Simulation summary

r2SCAN meta-GGA gives trigonal RhCu2 (P-3m1) a C_abs/V of a small sphere in water (400–700 nm) of 16 μm²/μm³ and a C_abs/V of a small sphere in water (700–1350 nm) of 2.9 μm²/μm³.

r2SCAN meta-GGA gives tetragonal Pd7BiP2 (I4/mmm) a C_abs/V of a small sphere in water (400–700 nm) of 18 μm²/μm³ and a C_abs/V of a small sphere in water (700–1350 nm) of 5.4 μm²/μm³.

r2SCAN meta-GGA predicts that cubic CaAg4Ga (F-43m) has a C_abs/V of a small sphere in water (400–700 nm) of 22 μm²/μm³ and a C_abs/V of a small sphere in water (700–1350 nm) of 4.4 μm²/μm³.

r2SCAN meta-GGA predicts that NbAu (Cmme) has a C_abs/V of a small sphere in water (400–700 nm) of 14 μm²/μm³ and a C_abs/V of a small sphere in water (700–1350 nm) of 4.1 μm²/μm³.

r2SCAN meta-GGA gives tetragonal LaPtGe (I4_1md) a C_abs/V of a small sphere in water (400–700 nm) of 18 μm²/μm³ and a C_abs/V of a small sphere in water (700–1350 nm) of 6.8 μm²/μm³.

r2SCAN meta-GGA predicts that monoclinic Y6C2SeS3 (C2/m) has a C_abs/V of a small sphere in water (400–700 nm) of 13 μm²/μm³ and a C_abs/V of a small sphere in water (700–1350 nm) of 18 μm²/μm³.

r2SCAN meta-GGA predicts that orthorhombic CeRu2Al10 (Cmcm) has a C_abs/V of a small sphere in water (400–700 nm) of 10 μm²/μm³ and a C_abs/V of a small sphere in water (700–1350 nm) of 3.4 μm²/μm³.

r2SCAN meta-GGA predicts that orthorhombic Sr2RhPdSn4 (Amm2) has a C_abs/V of a small sphere in water (400–700 nm) of 18 μm²/μm³ and a C_abs/V of a small sphere in water (700–1350 nm) of 9.3 μm²/μm³.

r2SCAN meta-GGA predicts that hexagonal BaNi2Al9 (P6/mmm) has a C_abs/V of a small sphere in water (400–700 nm) of 10 μm²/μm³ and a C_abs/V of a small sphere in water (700–1350 nm) of 3.6 μm²/μm³.

r2SCAN meta-GGA gives orthorhombic DyPdGa (Pnma) a C_abs/V of a small sphere in water (400–700 nm) of 24 μm²/μm³ and a C_abs/V of a small sphere in water (700–1350 nm) of 5.2 μm²/μm³.

r2SCAN meta-GGA predicts that orthorhombic SrCu2Si (Cmcm) has a C_abs/V of a small sphere in water (400–700 nm) of 26 μm²/μm³ and a C_abs/V of a small sphere in water (700–1350 nm) of 8.7 μm²/μm³.

r2SCAN meta-GGA predicts that trigonal Li2Mg6Au (P-3m1) has a C_abs/V of a small sphere in water (400–700 nm) of 12 μm²/μm³ and a C_abs/V of a small sphere in water (700–1350 nm) of 4.1 μm²/μm³.

r2SCAN meta-GGA predicts that tetragonal Ca4Mg3Ag (P4/mmm) has a C_abs/V of a small sphere in water (400–700 nm) of 38 μm²/μm³ and a C_abs/V of a small sphere in water (700–1350 nm) of 6.8 μm²/μm³.

r2SCAN meta-GGA predicts that orthorhombic ScPtZn2 (Pmmn) has a C_abs/V of a small sphere in water (400–700 nm) of 14 μm²/μm³ and a C_abs/V of a small sphere in water (700–1350 nm) of 5.2 μm²/μm³.

r2SCAN meta-GGA gives cubic Ni4AuS8 (F-43m) a C_abs/V of a small sphere in water (400–700 nm) of 19 μm²/μm³ and a C_abs/V of a small sphere in water (700–1350 nm) of 5.3 μm²/μm³.

r2SCAN meta-GGA predicts that tetragonal Sr2ZnIn (P4/mmm) has a C_abs/V of a small sphere in water (400–700 nm) of 31 μm²/μm³ and a C_abs/V of a small sphere in water (700–1350 nm) of 7.3 μm²/μm³.